DFT results

Formula; Case; Functional; Remark; ΔrH(298 K) [eV]
deposition of solid Mo from gaseous Mo(CH2CHCH2)4 and H2O by Mo(CH2CHCH2)4 + 12 H2O → Mo + 12 CO + 22 H2, with all other species gaseous; -; ωB97M(2) with measured sublimation enthalpies; the same calculation in ωB97M-V missed its lab check; 13.36
reaction 3 MoO2Br2(g) + 10 SiCl4(g) + 20 H2(g) → Mo3Si(s) + 3 SiBr2(g) + 6 SiO(g) + 40 HCl(g); -; ωB97M-V with measured sublimation enthalpies and rev-vdW-DF2's formation energy of the solid; this method missed its lab check; 34.68
the reaction Ru(CH3)Cp(CO)2(g) + CH3CH2OH(g) → Ru(s) + CpH(g) + CH3CHO(g) + 2 CO(g) + CH4(g); -; ωB97M(2) with measured sublimation enthalpies; the same calculation in ωB97M-V missed its lab check; 1.50
reaction Ti(CH3)2Cp2(g) + 7/2 [AlI3]2(g) + 17/2 H2(g) → Al3Ti(s) + 2 AlCp(g) + 2 Al(CH3)I2(g) + 17 HI(g); -; CCSD(T) with measured sublimation enthalpies and rev-vdW-DF2's formation energy of the solid; -; 21.34
reaction 1/2 [CoCl2]2(g) + 3 SiH3CH3(g) → CoSi2(s) + SiCl2(g) + 3 H2(g) + 3 CH4(g); -; ωB97M(2) with measured sublimation enthalpies and rev-vdW-DF2's formation energy of the solid; the same calculation in ωB97M-V missed its lab check; -2.54
reaction RuCp2(g) + 1/2 Si2H6(g) → RuSi(s) + 2 CpH(g) + 1/2 H2(g); -; ωB97M-V with measured sublimation enthalpies and rev-vdW-DF2's formation energy of the solid; this method missed its lab check; -1.33
overall reaction MoF5(g) + (13/2) SiH2Cl2(g) = MoSi2(s) + (13/4) SiCl4(g) + (5/4) SiF4(g) + (13/2) H2(g); -; ωB97M-V with measured sublimation enthalpies and rev-vdW-DF2's formation energy of the solid; this method missed its lab check; -9.08
the reaction Rh(hfac)(CO)2(g) + 1/2 Si2H6(g) → Rh(s) + SiH3OC(CF3)(CHC(CF3)(O))(g) + 2 CO(g); hfac: hexafluoroacetylacetonate; ωB97M-V with measured sublimation enthalpies; this method missed its lab check; -0.39
reaction TaI5(g) + 13/8 Si2Cl6(g) + 39/8 H2(g) → TaSi2(s) + 5/4 SiI4(g) + 39/4 HCl(g); -; ωB97M(2) with measured sublimation enthalpies and rev-vdW-DF2's formation energy of the solid; the same calculation in ωB97M-V missed its lab check; 5.72
reaction Ni(Me-amd)2(g) + Si2H6(g) → NiSi2(s) + HMe-amd(g) + CH3NCCH2(g) + CH2NH(g) + 3 H2(g); HMe-amd: N,N'-dimethylacetamidine, Me-amd: N,N'-dimethylacetamidinate; ωB97M-V with measured sublimation enthalpies and rev-vdW-DF2's formation energy of the solid; this method missed its lab check; -0.34
deposition of solid Ir from gaseous IrF6 and HCOOH by IrF6 + 3 HCOOH → Ir + 3 CO2 + 6 HF, with all other species gaseous; -; ωB97M-V with measured sublimation enthalpies; this method missed its lab check; -7.71
the reaction TiBr4(g) + 6 SiHCl3(g) → TiSi2(s) + 4 SiCl4(g) + 4 HBr(g) + 2 HCl(g); -; CCSD(T) with measured sublimation enthalpies and rev-vdW-DF2's formation energy of the solid; -; 3.92
reaction 2 RuCp2(g) + 9 SiH2Cl2(g) → Ru2Si3(s) + 4 CpH(g) + 6 SiHCl3(g) + 4 H2(g); -; ωB97M(2) with measured sublimation enthalpies and rev-vdW-DF2's formation energy of the solid; the same calculation in ωB97M-V missed its lab check; -2.08
the reaction Pt(CH3)3Cp(g) + SiH2I2(g) → PtSi(s) + CpH(g) + 3/2 C2H4(g) + H2(g) + 2 HI(g); -; ωB97M-V with measured sublimation enthalpies and rev-vdW-DF2's formation energy of the solid; this method missed its lab check; -0.71